DFT results

slab model of the antipolar orthorhombic Pbca HfO$_{2}$ (011) surface (free-standing, 12 cation layers), indexed on a 10.0 × 5.2 × 5.0 Å cell, bare by r2SCAN+rVV10 (remark: not checked against measurements) => mean QTAIM charge of the cations in cation plane 1 from the surface (top and bottom averaged) 2.57 e, mean QTAIM charge of the cations in cation plane 2 from the surface (top and bottom averaged) 2.64 e, mean QTAIM charge of the cations in cation plane 3 from the surface (top and bottom averaged) 2.66 e, mean QTAIM charge of the cations in cation plane 4 from the surface (top and bottom averaged) 2.66 e, mean QTAIM charge of the cations in cation plane 5 from the surface (top and bottom averaged) 2.66 e, mean QTAIM charge of the cations in cation plane 6 from the surface (top and bottom averaged) 2.66 e